crystal	case	theory	remark	result
GaAs (F-43m) with Be on 1.56% of the Ga sites (3.4×10²⁰ cm⁻³)	periodic array of neutral dopants, at the undoped r2SCAN lattice, no spin-orbit coupling	r²SCAN	not checked against measurements	ε_v − ε_F for the undoped host with a jellium background at matched hole concentration 0.143 eV
As-site-doped GaAs (F-43m) with 6.9×10²⁰ Si atoms per cm³ (3.12% of that sublattice)	neutral dopants arranged periodically, fixed undoped r2SCAN cell, without spin-orbit interaction	HSE06 on r2SCAN geometries	not checked against measurements	depth of E_F below the valence-band edge for rigid undoped-host bands with the same hole count 0.228 eV; rigid-band density of states at the Fermi level of the undoped host at the same hole concentration 4.7e+21 per eV per cm³